First-principles data

C6H4F2O (P212121) by r2SCAN+rVV10 shifted to the HSE06 gap => long-wavelength refractive index 1.71, ε_∞ 2.93, index of refraction at 589 nm 1.75, birefringence in the long-wavelength limit 0.169, Δn at 589 nm 0.188, Abbe number 25
rhombohedral Br8K3Na3Sn (R-3m, no. 166) by r2SCAN+rVV10 shifted to the HSE06 gap => long-wavelength refractive index 1.79, ε_∞ 3.19, index of refraction at 589 nm 1.84, birefringence in the long-wavelength limit 0.011, Δn at 589 nm 0.012, Abbe number 19
monoclinic CePu2Rb3Se6 (C2/m, no. 12) by r2SCAN+rVV10 shifted to the HSE06 gap => long-wavelength refractive index 2.15, ε_∞ 4.62, index of refraction at 589 nm 2.26, birefringence in the long-wavelength limit 0.175, Δn at 589 nm 0.253, threshold energy for direct absorption of 1 per micrometer 2.31 eV
rhombohedral C4CaFe3O12 (R3, no. 146) by r2SCAN+U shifted to the HSE06 gap => long-wavelength refractive index 1.75, ε_∞ 3.07, index of refraction at 589 nm 1.78, birefringence in the long-wavelength limit 0.206, Δn at 589 nm 0.221, Abbe number 41
triclinic C9H14N4O (P-1, no. 2) by r2SCAN+rVV10 shifted to the HSE06 gap => long-wavelength refractive index 1.66, ε_∞ 2.76, index of refraction at 589 nm 1.68, birefringence in the long-wavelength limit 0.160, Δn at 589 nm 0.171, Abbe number 51
orthorhombic Al5Po3Sb3 (Pmm2, no. 25) by r2SCAN shifted to the HSE06 gap + spin-orbit coupling => long-wavelength refractive index 3.24, ε_∞ 10.5, index of refraction at 589 nm 3.86, birefringence in the long-wavelength limit 0.011, Δn at 589 nm 0.422, threshold energy for direct absorption of 1 per micrometer 0.93 eV
GeAsS (Pnna) by r2SCAN+rVV10 shifted to the HSE06 gap => long-wavelength refractive index 2.84, ε_∞ 8.07, index of refraction at 589 nm 3.14, birefringence in the long-wavelength limit 0.121, Δn at 589 nm 0.133, Abbe number 6.5
monoclinic AtBr2In (C2/m, no. 12) by r2SCAN+rVV10 shifted to the HSE06 gap => long-wavelength refractive index 2.21, ε_∞ 4.87, index of refraction at 589 nm 2.36, birefringence in the long-wavelength limit 0.175, Δn at 589 nm 0.263, threshold energy for direct absorption of 1 per micrometer 2.71 eV
CsRb2TlBr4 (P2/m) by r2SCAN+rVV10 shifted to the HSE06 gap => long-wavelength refractive index 1.74, ε_∞ 3.02, index of refraction at 589 nm 1.78, birefringence in the long-wavelength limit 0.009, Δn at 589 nm 0.010, Abbe number 26
rhombohedral CuF2Na (R-3m, no. 166) by r2SCAN shifted to the HSE06 gap => long-wavelength refractive index 1.62, ε_∞ 2.64, index of refraction at 589 nm 1.66, birefringence in the long-wavelength limit 0.195, Δn at 589 nm 0.229, Abbe number 24
Sr2BiCmO6 (P21/c) by r2SCAN shifted to the HSE06 gap => long-wavelength refractive index 2.14, ε_∞ 4.56, index of refraction at 589 nm 2.29, birefringence in the long-wavelength limit 0.027, Δn at 589 nm 0.037, threshold energy for direct absorption of 1 per micrometer 2.80 eV
rhombohedral Cs2Li2O6Pu (R-3m, no. 166) by r2SCAN shifted to the HSE06 gap => long-wavelength refractive index 1.94, ε_∞ 3.77, index of refraction at 589 nm 2.03, birefringence in the long-wavelength limit 0.014, Δn at 589 nm 0.010, threshold energy for direct absorption of 1 per micrometer 3.63 eV
triclinic C9H13N5O3 (P-1, no. 2) by r2SCAN+rVV10 shifted to the HSE06 gap => long-wavelength refractive index 1.72, ε_∞ 2.96, index of refraction at 589 nm 1.76, birefringence in the long-wavelength limit 0.374, Δn at 589 nm 0.425, Abbe number 25
monoclinic IrO9P3 (Cc, no. 9) by r2SCAN shifted to the HSE06 gap => long-wavelength refractive index 1.72, ε_∞ 2.95, index of refraction at 589 nm 1.74, birefringence in the long-wavelength limit 0.040, Δn at 589 nm 0.045, Abbe number 48
rhombohedral BaF6Ni (R-3m, no. 166) by r2SCAN+U shifted to the HSE06 gap => long-wavelength refractive index 1.72, ε_∞ 2.97, index of refraction at 589 nm 1.77, birefringence in the long-wavelength limit 0.030, Δn at 589 nm 0.032, Abbe number 23
BaSb2Te4 (Cmcm) by r2SCAN+rVV10 shifted to the HSE06 gap => long-wavelength refractive index 4.88, ε_∞ 23.8, index of refraction at 589 nm 4.94, birefringence in the long-wavelength limit 0.903, Δn at 589 nm 2.292, threshold energy for direct absorption of 1 per micrometer 0.58 eV
Ca3Ce2NpN6 (C2/m) by r2SCAN shifted to the HSE06 gap => long-wavelength refractive index 2.80, ε_∞ 7.83, index of refraction at 589 nm 2.55, birefringence in the long-wavelength limit 0.320, Δn at 589 nm 0.216, threshold energy for direct absorption of 1 per micrometer 1.59 eV
triclinic C17H14Cu2I2NP (P-1, no. 2) by r2SCAN+rVV10 shifted to the HSE06 gap => long-wavelength refractive index 1.94, ε_∞ 3.76, index of refraction at 589 nm 2.02, birefringence in the long-wavelength limit 0.102, Δn at 589 nm 0.104, Abbe number 13
C11H11N3O2 (P-1) by r2SCAN+rVV10 shifted to the HSE06 gap => long-wavelength refractive index 2.03, ε_∞ 4.13, index of refraction at 589 nm 2.62, birefringence in the long-wavelength limit 0.968, Δn at 589 nm 1.968, threshold energy for direct absorption of 1 per micrometer 1.98 eV
triclinic K2Mo4O13 by r2SCAN shifted to the HSE06 gap => long-wavelength refractive index 2.03, ε_∞ 4.12, index of refraction at 589 nm 2.09, birefringence in the long-wavelength limit 0.042, Δn at 589 nm 0.046, Abbe number 24
tetragonal NaO8PuSeW (I-4, no. 82) by r2SCAN shifted to the HSE06 gap => long-wavelength refractive index 1.89, ε_∞ 3.57, index of refraction at 589 nm 1.92, birefringence in the long-wavelength limit 0.008, Δn at 589 nm 0.014, Abbe number 31
LaCmCl6 (P-6) by r2SCAN+rVV10 shifted to the HSE06 gap => long-wavelength refractive index 1.89, ε_∞ 3.58, index of refraction at 589 nm 1.92, birefringence in the long-wavelength limit 0.038, Δn at 589 nm 0.040, Abbe number 43
C20H26N10O14 (P-1) by r2SCAN+rVV10 shifted to the HSE06 gap => long-wavelength refractive index 1.87, ε_∞ 3.48, index of refraction at 589 nm 1.99, birefringence in the long-wavelength limit 0.501, Δn at 589 nm 0.659, Abbe number 7.0
triclinic C14H16N2S (P-1, no. 2) by r2SCAN+rVV10 shifted to the HSE06 gap => long-wavelength refractive index 1.77, ε_∞ 3.12, index of refraction at 589 nm 1.80, birefringence in the long-wavelength limit 0.185, Δn at 589 nm 0.210, Abbe number 27
monoclinic Ba2P2S6 (P21/c, no. 14) by r2SCAN+rVV10 shifted to the HSE06 gap => long-wavelength refractive index 2.22, ε_∞ 4.92, index of refraction at 589 nm 2.30, birefringence in the long-wavelength limit 0.107, Δn at 589 nm 0.117, Abbe number 21
monoclinic La4N2Se2Te (C2/m, no. 12) by r2SCAN+rVV10 shifted to the HSE06 gap => long-wavelength refractive index 2.59, ε_∞ 6.69, index of refraction at 589 nm 2.87, birefringence in the long-wavelength limit 0.058, Δn at 589 nm 0.118, threshold energy for direct absorption of 1 per micrometer 1.92 eV
C4H5AgN2 (P21/c) by r2SCAN+rVV10 shifted to the HSE06 gap => long-wavelength refractive index 1.85, ε_∞ 3.41, index of refraction at 589 nm 1.89, birefringence in the long-wavelength limit 0.183, Δn at 589 nm 0.193, Abbe number 28
monoclinic Na3O6PaSr2 (C2/m, no. 12) by r2SCAN shifted to the HSE06 gap => long-wavelength refractive index 1.76, ε_∞ 3.10, index of refraction at 589 nm 1.79, birefringence in the long-wavelength limit 0.057, Δn at 589 nm 0.060, Abbe number 43
triclinic C11H14CuN4O7 (P-1, no. 2) by r2SCAN+rVV10 shifted to the HSE06 gap => long-wavelength refractive index 1.73, ε_∞ 3.00, index of refraction at 589 nm 1.77, birefringence in the long-wavelength limit 0.373, Δn at 589 nm 0.406, Abbe number 29
rhombohedral F6HgLi2Zn (R3, no. 146) by r2SCAN shifted to the HSE06 gap => long-wavelength refractive index 1.57, ε_∞ 2.48, index of refraction at 589 nm 1.59, birefringence in the long-wavelength limit 0.024, Δn at 589 nm 0.025, Abbe number 50
monoclinic Cs2PbTe4Zn2 (C2/m, no. 12) by r2SCAN+rVV10 shifted to the HSE06 gap => long-wavelength refractive index 2.68, ε_∞ 7.18, index of refraction at 589 nm 3.04, birefringence in the long-wavelength limit 0.159, Δn at 589 nm 0.360, threshold energy for direct absorption of 1 per micrometer 2.18 eV
monoclinic CaCl8IrNa2 (P2/m, no. 10) by r2SCAN+rVV10 shifted to the HSE06 gap => long-wavelength refractive index 1.98, ε_∞ 3.91, index of refraction at 589 nm 1.49, birefringence in the long-wavelength limit 0.172, Δn at 589 nm 0.893, threshold energy for direct absorption of 1 per micrometer 1.58 eV